Calculated properties

According to r²SCAN, substitutional technetium on the aluminum site in alpha-aluminum oxide (spin state with total moment 3 μB for defect charge +1 and 2 μB for defect charge 0) (remark: this method missed its lab check) has a transition level above valence band (+1/0) of 3.40 eV and a transition level below conduction band (+1/0) of 3.75 eV.